Calculated properties

[ωB97M-V/SMD//B3LYP-D4 with no outer waters] reaction [Ni(NH₃)₅(H₂O)]²⁺ + NH₃ ⇌ [Ni(NH₃)₆]²⁺ + H₂O in aqueous solution (remark: this method missed its lab check; the method's mean absolute error on like measurements is 8.1 log units): log K for binding at 25 °C = 1.8, standard reaction Gibbs energy at 25 °C = -10.5 kJ/mol
[ωB97M-V/SMD//B3LYP-D4 with no outer waters] [Cu(H₂O)₆]²⁺ + H₃SiO₄⁻ = [Cu(H₃SiO₄)(H₂O)₅]⁺ + H₂O (aqueous), ligand, in any protonation state: silicate (remark: this method missed its lab check; the method's mean absolute error on like measurements is 8.1 log units): log K for binding at 25 °C = 12.2, standard reaction Gibbs energy at 25 °C = -69.8 kJ/mol
[PBE0-D3(BJ)/SMD//B3LYP-D4 with 12 explicit outer waters] [Ru(HO₂)₂(H₂O)₄]⁺(aq) + HO₂⁻(aq) ⇌ [Ru(HO₂)₃(H₂O)₃](aq) + H₂O, ligand, in any protonation state: peroxide (remark: the same calculation in ωB97M-V/SMD missed its lab check; the method's mean absolute error on like measurements is 2.2 log units): log K for binding at 25 °C = 6.3
[LC-ωPBE-D3(BJ)/SMD//B3LYP-D4 with no outer waters] reaction [Ni(C₂O₄)(H₂O)₄] + C₂O₄²⁻ ⇌ [Ni(C₂O₄)₂(H₂O)₂]²⁻ + 2 H₂O in aqueous solution, ligand, in any protonation state: oxalate (remark: the same calculation in ωB97M-V/SMD missed its lab check; the method's mean absolute error on like measurements is 8.8 log units): log K for binding at 25 °C = 10.8
[PBE0-D3(BJ)/SMD//B3LYP-D4 with 12 explicit outer waters] formation of [CrF₆]³⁻ and H₂O from [CrF₅(H₂O)]²⁻ and F⁻ in aqueous solution (remark: the same calculation in ωB97M-V/SMD missed its lab check; the method's mean absolute error on like measurements is 2.2 log units): log K for binding at 25 °C = -2.1
[r2SCAN-D4/SMD//B3LYP-D4 with no outer waters] binding equilibrium C₆H₆NO₆³⁻ + [Ni(H₂O)₆]²⁺ ⇄ [Ni(C₆H₆NO₆)(H₂O)₂]⁻ + 4 H₂O (aqueous), ligand, in any protonation state: nitrilotriacetate (remark: the same calculation in ωB97M-V/SMD missed its lab check; the method's mean absolute error on like measurements is 8.8 log units): log K for binding at 25 °C = 32.7
[ωB97M-V/C-PCM//B3LYP-D4 with no outer waters] aqueous-phase ligand substitution [Co(H₂O)₆]²⁺ + C₆H₄O₂²⁻ → [Co(C₆H₄O₂)(H₂O)₄] + 2 H₂O, ligand, in any protonation state: catecholate (remark: the same calculation in ωB97M-V/SMD missed its lab check): log K for binding at 25 °C = 32.8
[PBE0-D3(BJ)/SMD//B3LYP-D4 with no outer waters] the aqueous equilibrium [Cu(H2O)6]²⁺ + C3H6NO3⁻ ⇌ [Cu(C3H6NO3)(H2O)4]⁺ + 2 H2O, ligand, in any protonation state: L-serinate (remark: the same calculation in ωB97M-V/SMD missed its lab check; the method's mean absolute error on like measurements is 8.8 log units): log K for binding at 25 °C = 19.3
[DLPNO-CCSD(T)/CBS//B3LYP-D4 plus ωB97M-V/SMD solvation with no outer waters] aqueous-phase reaction [Sn(NH₃)(H₂O)₅]²⁺ + NH₃ → [Sn(NH₃)₂(H₂O)₂]²⁺ + 3 H₂O (remark: the same calculation in ωB97M-V/SMD missed its lab check; the method's mean absolute error on like measurements is 9.5 log units): log K for binding at 25 °C = 8.7
[DLPNO-CCSD(T)/CBS//B3LYP-D4 plus ωB97M-V/SMD solvation with no outer waters] aqueous-phase reaction [Cd(H₂O)₇]²⁺ + C₃H₄N₂ → [Cd(C₃H₄N₂)(H₂O)₅]²⁺ + 2 H₂O, ligand, in any protonation state: imidazole (remark: the same calculation in ωB97M-V/SMD missed its lab check; the method's mean absolute error on like measurements is 9.5 log units): log K for binding at 25 °C = 5.8
[ωB97M-V/SMD//B3LYP-D4 with 12 explicit outer waters plus a DLPNO-CCSD(T) correction found without them] the aqueous equilibrium [Pd(H2O)4]²⁺ + C2H2N3⁻ ⇌ [Pd(C2H3N3)(OH)(H2O)2]⁺ + H2O, ligand, in any protonation state: 1,2,4-triazole (remark: the same calculation in ωB97M-V/SMD missed its lab check; the method's mean absolute error on like measurements is 2.3 log units; a structure keeps a stray imaginary mode): log K for binding at 25 °C = 15.7
[LC-ωPBE-D3(BJ)/SMD//B3LYP-D4 with no outer waters] formation of [FeF₆]³⁻ and H₂O from [FeF₅(H₂O)]²⁻ and F⁻ in aqueous solution (remark: the same calculation in ωB97M-V/SMD missed its lab check; the method's mean absolute error on like measurements is 8.8 log units): log K for binding at 25 °C = 4.6
[ωB97M-V/SMD//B3LYP-D4 with no outer waters] reaction [Cu(C₃H₄N₂)(H₂O)₅]²⁺ + C₃H₄N₂ ⇌ [Cu(C₃H₄N₂)₂(H₂O)₄]²⁺ + H₂O in aqueous solution, ligand, in any protonation state: pyrazole (remark: this method missed its lab check; the method's mean absolute error on like measurements is 8.1 log units): log K for binding at 25 °C = 3.5, standard reaction Gibbs energy at 25 °C = -20.0 kJ/mol
[LC-ωPBE-D3(BJ)/SMD//B3LYP-D4 with no outer waters] [Zn(H₂O)₆]²⁺ + C₇H₅O₂⁻ = [Zn(C₇H₅O₂)(H₂O)₅]⁺ + H₂O (aqueous), ligand, in any protonation state: benzoate (remark: the same calculation in ωB97M-V/SMD missed its lab check; the method's mean absolute error on like measurements is 8.8 log units): log K for binding at 25 °C = 6.2
[r2SCAN-D4/SMD//B3LYP-D4 with 12 explicit outer waters] stepwise complex formation equilibrium [ScF₃(H₂O)₃] + F⁻ ⇌ [ScF₄(H₂O)₂]⁻ + H₂O in aqueous medium (remark: the same calculation in ωB97M-V/SMD missed its lab check; the method's mean absolute error on like measurements is 1.9 log units): log K for binding at 25 °C = 4.3
[r2SCAN-D4/SMD//B3LYP-D4 with 12 explicit outer waters] the aqueous equilibrium [CdCl(H2O)5]⁺ + Cl⁻ ⇌ [CdCl2(H2O)4] + H2O (remark: the same calculation in ωB97M-V/SMD missed its lab check; the method's mean absolute error on like measurements is 1.9 log units): log K for binding at 25 °C = -2.6
[ωB97M-V/SMD//B3LYP-D4 with 12 explicit outer waters] reaction of [La(HO₂)(H₂O)₇]²⁺ with HO₂⁻ in water to give [La(HO₂)₂(H₂O)₅]⁺ and 2 H₂O, ligand, in any protonation state: peroxide (remark: this method missed its lab check; the method's mean absolute error on like measurements is 1.8 log units): log K for binding at 25 °C = 1.4, standard reaction Gibbs energy at 25 °C = -7.9 kJ/mol
[r2SCAN-D4/SMD//B3LYP-D4 with no outer waters] [Ni(H₂O)₆]²⁺ + H₂PO₂⁻ = [Ni(H₂PO₂)(H₂O)₅]⁺ + H₂O (aqueous), ligand, in any protonation state: hypophosphite (remark: the same calculation in ωB97M-V/SMD missed its lab check; the method's mean absolute error on like measurements is 8.8 log units): log K for binding at 25 °C = 7.0
[ωB97M-V/SMD//B3LYP-D4 with 12 explicit outer waters plus a DLPNO-CCSD(T) correction found without them] the aqueous equilibrium [Zn(NH3)(H2O)5]²⁺ + NH3 ⇌ [Zn(NH3)2(H2O)4]²⁺ + H2O (remark: the same calculation in ωB97M-V/SMD missed its lab check; the method's mean absolute error on like measurements is 2.3 log units): log K for binding at 25 °C = 3.4
[r2SCAN-D4/SMD//B3LYP-D4 with 12 explicit outer waters] the aqueous equilibrium [Co(H2O)6]²⁺ + C2H3N ⇌ [Co(C2H3N)(H2O)5]²⁺ + H2O, ligand, in any protonation state: acetonitrile (remark: the same calculation in ωB97M-V/SMD missed its lab check; the method's mean absolute error on like measurements is 1.9 log units): log K for binding at 25 °C = 1.8
[ωB97M-V/SMD//B3LYP-D4 with 12 explicit outer waters] aqueous equilibrium [Fe(CN)4(H2O)2]⁻ + CN⁻ ⇌ [Fe(CN)5(H2O)]²⁻ + H2O, ligand, in any protonation state: cyanide (remark: this method missed its lab check; the method's mean absolute error on like measurements is 1.8 log units): log K for binding at 25 °C = 10.6, standard reaction Gibbs energy at 25 °C = -60.7 kJ/mol
[r2SCAN-D4/SMD//B3LYP-D4 with 12 explicit outer waters] reaction [Bi(H₂O)₈]³⁺ + C₂O₄²⁻ ⇌ [Bi(C₂O₄)(H₂O)₆]⁺ + 2 H₂O in aqueous solution, ligand, in any protonation state: oxalate (remark: the same calculation in ωB97M-V/SMD missed its lab check; the method's mean absolute error on like measurements is 1.9 log units): log K for binding at 25 °C = 13.0
[LC-ωPBE-D3(BJ)/SMD//B3LYP-D4 with no outer waters] [In(H₂O)₆]³⁺(aq) + H₂PO₄⁻(aq) ⇌ [In(H₂PO₄)(H₂O)₅]²⁺(aq) + H₂O, ligand, in any protonation state: phosphate (remark: the same calculation in ωB97M-V/SMD missed its lab check; the method's mean absolute error on like measurements is 8.8 log units): log K for binding at 25 °C = 9.5
[ωB97M-V/SMD//B3LYP-D4 with 12 explicit outer waters] the aqueous equilibrium [Hg(H2O)6]²⁺ + C2H8N2 ⇌ [Hg(C2H8N2)(H2O)4]²⁺ + 2 H2O, ligand, in any protonation state: ethylenediamine (remark: this method missed its lab check; the method's mean absolute error on like measurements is 1.8 log units; a structure keeps a stray imaginary mode): log K for binding at 25 °C = 13.5, standard reaction Gibbs energy at 25 °C = -76.9 kJ/mol
[ωB97M-V/SMD//B3LYP-D4 with no outer waters] reaction [Mn(H₂O)₆]²⁺ + C₂H₃N₃ ⇌ [Mn(C₂H₃N₃)(H₂O)₅]²⁺ + H₂O in aqueous solution, ligand, in any protonation state: 1,2,4-triazole (remark: this method missed its lab check; the method's mean absolute error on like measurements is 8.1 log units): log K for binding at 25 °C = -0.2, standard reaction Gibbs energy at 25 °C = 1.2 kJ/mol
[r2SCAN-D4/SMD//B3LYP-D4 with 12 explicit outer waters] the aqueous equilibrium [Mn(H2O)6]²⁺ + C5H7O2⁻ ⇌ [Mn(C5H7O2)(H2O)4]⁺ + 2 H2O, ligand, in any protonation state: acetylacetonate (remark: the same calculation in ωB97M-V/SMD missed its lab check; the method's mean absolute error on like measurements is 1.9 log units): log K for binding at 25 °C = 8.2
[r2SCAN-D4/SMD//B3LYP-D4 with no outer waters] the aqueous equilibrium [Cu(H2O)6]²⁺ + C4H4O4²⁻ ⇌ [Cu(C4H4O4)(H2O)5] + H2O, ligand, in any protonation state: succinate (remark: the same calculation in ωB97M-V/SMD missed its lab check; the method's mean absolute error on like measurements is 8.8 log units): log K for binding at 25 °C = 17.7
[LC-ωPBE-D3(BJ)/SMD//B3LYP-D4 with no outer waters] the aqueous equilibrium [Ni(H2PO4)(H2O)5]⁺ + H2PO4⁻ ⇌ [Ni(H2PO4)2(H2O)4] + H2O, ligand, in any protonation state: phosphate (remark: the same calculation in ωB97M-V/SMD missed its lab check; the method's mean absolute error on like measurements is 8.8 log units): log K for binding at 25 °C = 6.6
[LC-ωPBE-D3(BJ)/SMD//B3LYP-D4 with no outer waters] stepwise complex formation equilibrium [IrCl₃(H₂O)₃] + Cl⁻ ⇌ [IrCl₄(H₂O)₂]⁻ + H₂O in aqueous medium (remark: the same calculation in ωB97M-V/SMD missed its lab check; the method's mean absolute error on like measurements is 8.8 log units): log K for binding at 25 °C = 8.2
[r2SCAN-D4/SMD//B3LYP-D4 with no outer waters] solution equilibrium [Bi(H₂O)₈]^3+ + C₃H₃N₂^- <=> [Bi(C₃H₄N₂)(OH)(H₂O)₄]^2+ + 3 H₂O with water as the solvent, ligand, in any protonation state: pyrazole (remark: the same calculation in ωB97M-V/SMD missed its lab check; the method's mean absolute error on like measurements is 8.8 log units): log K for binding at 25 °C = 22.7
[LC-ωPBE-D3(BJ)/SMD//B3LYP-D4 with no outer waters] Cl⁻ coordination to aqueous [PtCl₅(H₂O)]⁻ that releases H₂O and forms [PtCl₆]²⁻ (remark: the same calculation in ωB97M-V/SMD missed its lab check; the method's mean absolute error on like measurements is 8.8 log units): log K for binding at 25 °C = 8.8
[PBE0-D3(BJ)/SMD//B3LYP-D4 with no outer waters] the aqueous equilibrium [Al(H2O)6]³⁺ + C5H8NO2⁻ ⇌ [Al(C5H9NO2)(OH)(H2O)4]²⁺ + H2O, ligand, in any protonation state: L-prolinate (remark: the same calculation in ωB97M-V/SMD missed its lab check; the method's mean absolute error on like measurements is 8.8 log units): log K for binding at 25 °C = 20.7